We ran r²SCAN+rVV10 on a Si atom (in Cl5Si2; bonded to 3 Cl and Si, and to O of the surface) of the adsorbed product of the step O-H* + Si2Cl6 → O-Si(SiCl3)Cl2* + HCl (SiCl3 = trichlorosilyl) on hydroxylated hexagonal La2O3(0001) with a surface OH concentration of 10.0 × 10¹⁴ cm⁻² (coverage 0.83 per nm²) (remark: one of several forms of this termination; the surface is metastable, as it has a lower form; the product may have lower forms) and found that its shortest bond length Si-Cl is 2.14 Å, its longest bond length Si-Cl is 2.17 Å, its bond length Si-Si is 2.35 Å, its bond length Si-O (to the surface) is 1.78 Å and its height above the adsorbate-free surface's top heavy atom is 1.9 Å.